First-principles data

- zinc-blende BN, substitutional Si on the B site next to a B monovacancy, q = -2: r2SCAN meta-GGA mean QTAIM charge q(B) of 4 atoms 3.3 Å from the centre of the defect 2.20 e, Bader effective charge of an individual B atom at a distance of 3.7 Å from the defect center 2.20 e